DFT results

DFT (r2SCAN) predicts that Ag solute in tetragonal iridium dioxide [P42/mnm] (element-rich limits at μi = μi(pure element) or where a vacancy formation energy reaches zero, other compounds neglected) (remark: not checked against measurements; this route is in doubt) has an equilibrium activation energy of diffusion as an interstitial, from its most stable site (Ir-rich) of 2.70 eV and an equilibrium activation energy of diffusion as an interstitial, from its most stable site (O-rich) of 5.56 eV. PBEsol on r2SCAN geometries predicts that dissolved Ti in ZrSi2 [Cmcm] (rich limits set by the pure elements or spontaneous vacancies, ignoring other compounds) (remark: not checked against measurements) has an equilibrium activation energy of diffusion as an interstitial, from its most stable site (Zr-rich) of 3.89 eV and an equilibrium activation energy of diffusion as an interstitial, from its most stable site (Si-rich) of 5.28 eV. RPBE on r2SCAN geometries predicts that Ga solute in cubic hafnium mononitride [Fm-3m] (element-rich limits at μi = μi(pure element) or where a vacancy formation energy reaches zero, other compounds neglected) (remark: not checked against measurements; this route is in doubt) has an equilibrium activation energy of diffusion as an interstitial, from its most stable site (Hf-rich) of 7.90 eV and an equilibrium activation energy of diffusion as an interstitial, from its most stable site (N-rich) of 8.49 eV. RPBE on r2SCAN geometries gives Ge solute in orthorhombic molybdenum mononitride [Pnma] (element-rich limits at μi = μi(pure element) or where a vacancy formation energy reaches zero, other compounds neglected) (remark: not checked against measurements; the perfect host can distort, which makes this less sure; this route is in doubt) an equilibrium activation energy of diffusion as an interstitial, from its most stable site (Mo-rich) of 6.28 eV and an equilibrium activation energy of diffusion as an interstitial, from its most stable site (N-rich) of 6.72 eV. optB86b-vdW on r2SCAN geometries predicts that Au solute in trigonal diniobium nitride [P-31m] (element-rich limits at μi = μi(pure element) or where a vacancy formation energy reaches zero, other compounds neglected) (remark: not checked against measurements; a lower, disordered structure isn't counted; this route is in doubt) has an equilibrium activation energy of diffusion as an interstitial, from its most stable site (Nb-rich) of 4.26 eV and an equilibrium activation energy of diffusion as an interstitial, from its most stable site (N-rich) of 5.84 eV. RPBE on r2SCAN geometries predicts that dissolved Ga in Ta2N [P-31m] (rich limits set by the pure elements or spontaneous vacancies, ignoring other compounds) (remark: not checked against measurements) has an equilibrium activation energy of diffusion as an interstitial, from its most stable site (Ta-rich) of 4.74 eV and an equilibrium activation energy of diffusion as an interstitial, from its most stable site (N-rich) of 5.91 eV. RPBE on r2SCAN geometries predicts that Os solute in hexagonal molybdenum phosphide [P-6m2] (element-rich limits at μi = μi(pure element) or where a vacancy formation energy reaches zero, other compounds neglected) (remark: not checked against measurements) has an equilibrium activation energy of diffusion as an interstitial, from its most stable site (Mo-rich) of 6.16 eV and an equilibrium activation energy of diffusion as an interstitial, from its most stable site (P-rich) of 7.41 eV. RPBE on r2SCAN geometries predicts that dissolved Rh in Nb [Im-3m] (remark: the same calculation in r2SCAN missed its lab check) has an equilibrium activation energy of diffusion as an interstitial, from its most stable site of 3.37 eV. PBEsol on r2SCAN geometries gives Sn solute in hexagonal tantalum disilicide [P6222] (element-rich limits at μi = μi(pure element) or where a vacancy formation energy reaches zero, other compounds neglected) (remark: not checked against measurements) an equilibrium activation energy of diffusion as an interstitial, from its most stable site (Ta-rich) of 6.92 eV and an equilibrium activation energy of diffusion as an interstitial, from its most stable site (Si-rich) of 6.04 eV. RPBE on r2SCAN geometries predicts that Cd solute in hexagonal tantalum mononitride [P-6m2] (element-rich limits at μi = μi(pure element) or where a vacancy formation energy reaches zero, other compounds neglected) (remark: not checked against measurements; a structure wasn't relaxed in its final electronic state; a lower, disordered structure isn't counted; this route is in doubt) has an equilibrium activation energy of diffusion as an interstitial, from its most stable site (Ta-rich) of 11.83 eV and an equilibrium activation energy of diffusion as an interstitial, from its most stable site (N-rich) of 13.72 eV. DFT (r2SCAN) predicts that Nb solute in cubic tungsten mononitride [Pm-3m] (element-rich limits at μi = μi(pure element) or where a vacancy formation energy reaches zero, other compounds neglected) (remark: not checked against measurements; this route is in doubt) has an equilibrium activation energy of diffusion as an interstitial, from its most stable site (W-rich) of 7.04 eV and an equilibrium activation energy of diffusion as an interstitial, from its most stable site (N-rich) of 8.00 eV. PBEsol on r2SCAN geometries gives Ti solute in cubic nickel disilicide [Fm-3m] (element-rich limits at μi = μi(pure element) or where a vacancy formation energy reaches zero, other compounds neglected) (remark: not checked against measurements; this route is in doubt) an equilibrium activation energy of diffusion as an interstitial, from its most stable site (Ni-rich) of 5.20 eV and an equilibrium activation energy of diffusion as an interstitial, from its most stable site (Si-rich) of 4.85 eV. PBEsol on r2SCAN geometries gives Zr solute in tetragonal Ta4N5 [I4/m] (element-rich limits at μi = μi(pure element) or where a vacancy formation energy reaches zero, other compounds neglected) (remark: not checked against measurements) an equilibrium activation energy of diffusion as an interstitial, from its most stable site (Ta-rich) of 5.89 eV and an equilibrium activation energy of diffusion as an interstitial, from its most stable site (N-rich) of 8.72 eV. RPBE on r2SCAN geometries gives Mn solute in hexagonal titanium diboride [P6/mmm] (element-rich limits at μi = μi(pure element) or where a vacancy formation energy reaches zero, other compounds neglected) (remark: not checked against measurements; may not be converged with the cell's size; this route is in doubt) an equilibrium activation energy of diffusion as an interstitial, from its most stable site (Ti-rich) of 5.67 eV and an equilibrium activation energy of diffusion as an interstitial, from its most stable site (B-rich) of 8.77 eV. optB86b-vdW on r2SCAN geometries predicts that In solute in hexagonal tungsten carbide [P-6m2] (element-rich limits at μi = μi(pure element) or where a vacancy formation energy reaches zero, other compounds neglected) (remark: not checked against measurements) has an equilibrium activation energy of diffusion as an interstitial, from its most stable site (W-rich) of 9.91 eV and an equilibrium activation energy of diffusion as an interstitial, from its most stable site (C-rich) of 10.40 eV. optB86b-vdW on r2SCAN geometries gives Cr solute in cubic tantalum metal [Im-3m] (remark: the same calculation in r2SCAN missed its lab check) an equilibrium activation energy of diffusion as an interstitial, from its most stable site of 3.53 eV. optB86b-vdW on r2SCAN geometries predicts that dissolved Sn in TiC [Fm-3m] (rich limits set by the pure elements or spontaneous vacancies, ignoring other compounds) (remark: not checked against measurements) has an equilibrium activation energy of diffusion as an interstitial, from its most stable site (Ti-rich) of 8.53 eV and an equilibrium activation energy of diffusion as an interstitial, from its most stable site (C-rich) of 9.40 eV. PBEsol on r2SCAN geometries predicts that dissolved Re in VN [P-6m2] (rich limits set by the pure elements or spontaneous vacancies, ignoring other compounds) (remark: not checked against measurements; this route is in doubt) has an equilibrium activation energy of diffusion as an interstitial, from its most stable site (V-rich) of 12.22 eV and an equilibrium activation energy of diffusion as an interstitial, from its most stable site (N-rich) of 14.98 eV. DFT (r2SCAN) predicts that Ir solute in cubic tantalum monocarbide [Fm-3m] (element-rich limits at μi = μi(pure element) or where a vacancy formation energy reaches zero, other compounds neglected) (remark: not checked against measurements) has an equilibrium activation energy of diffusion as an interstitial, from its most stable site (Ta-rich) of 7.50 eV and an equilibrium activation energy of diffusion as an interstitial, from its most stable site (C-rich) of 8.13 eV. RPBE on r2SCAN geometries predicts that V solute in orthorhombic dinickel silicide [Pnma] (element-rich limits at μi = μi(pure element) or where a vacancy formation energy reaches zero, other compounds neglected) (remark: not checked against measurements) has an equilibrium activation energy of diffusion as an interstitial, from its most stable site (Ni-rich) of 4.25 eV and an equilibrium activation energy of diffusion as an interstitial, from its most stable site (Si-rich) of 4.36 eV. optB86b-vdW on r2SCAN geometries gives dissolved Co in ZrC [Fm-3m] (rich limits set by the pure elements or spontaneous vacancies, ignoring other compounds) (remark: not checked against measurements) an equilibrium activation energy of diffusion as an interstitial, from its most stable site (Zr-rich) of 2.46 eV and an equilibrium activation energy of diffusion as an interstitial, from its most stable site (C-rich) of 2.09 eV. PBEsol on r2SCAN geometries gives Pd solute in orthorhombic rhodium silicide [Pnma] (element-rich limits at μi = μi(pure element) or where a vacancy formation energy reaches zero, other compounds neglected) (remark: not checked against measurements) an equilibrium activation energy of diffusion as an interstitial, from its most stable site (Rh-rich) of 3.01 eV and an equilibrium activation energy of diffusion as an interstitial, from its most stable site (Si-rich) of 4.78 eV. RPBE on r2SCAN geometries gives Ge solute in orthorhombic titanium monosilicide [Pnma] (element-rich limits at μi = μi(pure element) or where a vacancy formation energy reaches zero, other compounds neglected) (remark: not checked against measurements) an equilibrium activation energy of diffusion as an interstitial, from its most stable site (Ti-rich) of 6.90 eV and an equilibrium activation energy of diffusion as an interstitial, from its most stable site (Si-rich) of 5.42 eV.